First-principles data

| crystal | space group | system | functional | remark | E_surf [J/m2] | experiment |
|---|---|---|---|---|---|---|
| CdZnSe2 | P3m1 | (11-20) surface, 6.2 Å film | Stillinger-Weber (force field) | - | 0.83 | - |
| B2 HfRu | Pm-3m | (110) surface, 13.6 Å film | PET-OMAD-S (machine-learned potential) | - | 2.33 | - |
| Na3PS4(001) slab | I-43m, No. 217 | t_film = 10.4 Å | PBE+D3(BJ) | doubtful: it includes the strain energy of another functional's geometry | 0.49 | - |
| WRuN | P4/nmm | (100) surface, 4.2 Å film | PBE+rVV10L | doubtful: it includes the strain energy of another functional's geometry | 2.50 | - |
| ordered Sc0.5Ga0.5N(11-20) slab | P3m1, No. 156 | t_film = 10.1 Å | PET-OMat-S (machine-learned potential) | - | 1.28 | - |
| Sm2O2Te(101) slab | I4/mmm, No. 139 | t_film = 7.5 Å | PET-OMat-S (machine-learned potential) | - | 0.82 | - |
| Al2O3(11-20) slab | R-3, No. 148 | t_film = 4.8 Å | r2SCAN+D4 | doubtful: it includes the strain energy of another functional's geometry | 1.84 | Al2O3 (phase not stated): mean surface energy = 0.905 J/m² (polycrystal) |
| ordered Ga0.5Al0.5P0.5Sb0.5(11-20) slab | R3m, No. 160 | t_film = 4.2 Å | DFT (r2SCAN) | - | 0.48 | - |